## clean silicon (111)-2×2 with adatoms, band of the umbrella of CH3 bonded to Si (one mode per cell) at the reacting site after the step SiH3CH3(g) → SiH2CH3* + H* (at an adatom and the nearest rest atom (bare Si and bare Si)), slab model with a cell area of 1.5 nm²
DFT (PBEsol) results
remark: not checked against measurements; the product may have lower forms
I_IR per cell (E ⊥ surface): 2.0 km/mol

## α-cristobalite SiO2(101) with a single-silanol density of 4.9 nm⁻², band of the wag of SiH2 bonded to Cl and O (one mode per cell) at the reacting site after the step O-SiMe3* + SiH2Cl2 → O-SiH2Cl* + SiMe3Cl (earlier: SiMe3(NMe2) binds at O-H and loses NMe2 as HNMe2), slab model with a cell area of 1.6 nm²
r2SCAN+rVV10 results
remark: not checked against measurements; the product may have lower forms
I_IR per cell (E ⊥ surface): 66 km/mol

## bare (10-10) surface of GaN, band of the antisymmetric Ga-N stretch of N bonded to three Ga and Si (mixed with the Ga-N stretch of N bonded to two C and Ga; the lower in wavenumber of 2 such; one mode per cell) at the reacting site after the step SiMe3(NMe2) → SiMe3* + NMe2*, slab model with a cell area of 1.0 nm²
rev-vdW-DF2 results
remark: not checked against measurements; the product may have lower forms
I_IR per cell (E ⊥ surface): 1.7 km/mol

## 4H-SiC(0001) passivated with one OH group per surface silicon, band of the rock of CH3 bonded to Si (mixed with the Si-O stretch of OH bonded to Si; the highest in wavenumber of 3 such; 3 modes per cell) at the reacting site after the step O-H* + SiMe3(NMe2) → O-SiMe3* + HNMe2, slab model with a cell area of 1.0 nm²
r2SCAN+rVV10 results
remark: not checked against measurements; an idealized termination; the product may have lower forms
I_IR per cell (E ⊥ surface): 23 km/mol

## hydroxylated monoclinic HfO2(-111), with 2.3 terminal OH and 2.3 bridging OH per nm², band of the O-H stretch of OH bonded to Hf and Zr (one mode per cell) at the reacting site after the step O-H* + ZrCl4 → O-ZrCl3* + HCl, 1.3 nm² cell
rev-vdW-DF2 results
remark: not checked against measurements; the product may have lower forms
I_IR per cell (E ⊥ surface): 0.8 km/mol

## clean Mo(110), band of the rock of CH3 bonded to N (2 modes per cell) at the reacting site after the step NMe2* → NMe* + CH3* (earlier: NMe2 is adsorbed alone), slab model with a cell area of 1.1 nm²
r2SCAN+rVV10 results
remark: not checked against measurements; the product may have lower forms
I_IR per cell (E ⊥ surface): 0.0 km/mol

## bare hexagonal-structure La2O3(0001) slab, band of the umbrella of CH3 bonded to N (mixed with the antisymmetric deformation of CH3 bonded to N; 2 modes per cell) at the reacting site after the step SiMe3(NMe2) → SiMe3* + NMe2*, slab model with a cell area of 1.2 nm²
DFT (PBEsol) results
remark: not checked against measurements; the product may have lower forms; rough, from few k-points
absolute IR intensity A per cell (E ∥ surface, both directions summed): 13 km/mol

## β-Si3N4(0001) with 6.0 NH2/nm² and 6.0 NH/nm², band of the scissor of CH2 bonded to C and Si (one mode per cell) at the reacting site after the step N-H* + Si(nPr)(OMe)3 → N-Si(nPr)(OMe)2* + MeOH, slab model with a cell area of 1.5 nm²
rev-vdW-DF2 results
remark: not checked against measurements; the product may have lower forms
I_IR per cell (E ⊥ surface): 1.0 km/mol